Computed values

compound & case & functional & remark & ΔE_B(Zr 3d5/2) relative to the substrate line [eV] \\
\hline
ZrO2(-111) (monoclinic, hydroxylated, bridging OH at 4.5 nm⁻²) & surface Zr atom (bonded to 6 O, and to O of the adsorbate; 1.5 Å below the adsorbate-free surface's top heavy atom; one of 2 alike) beside reacted hexafluoroacetylacetone (enol) (split into C5HF6O2 (on Zr) and H (on O)), areal coverage of 0.75 per square nanometer & HSE06 ΔSCF on r²SCAN+rVV10 geometries & its lab check passed, but had no case like this; other products may be lower; less sure for a transition metal in a compound & 0.11 \\